1. InGaZnO4 (amorphous, low density, 5.53 g/cm³), Ga atom (bonded to 5 O; 2.78 Å from the defect) at interstitial H (charge -1; as a hydroxyl; nearest metals Ga at 2.2 Å, Zn at 2.4 Å, In at 2.7 Å, Ga at 2.8 Å and Zn at 2.9 Å): LAK on r²SCAN geometries (remark: such values missed their lab check; a learned potential made the glass; metals trap two of the electrons, and in HSE06 such forms are almost never as stable as charge +1; includes a lasting rearrangement of the glass) nuclear quadrupole coupling constant C_Q of ⁷¹Ga -6.6 MHz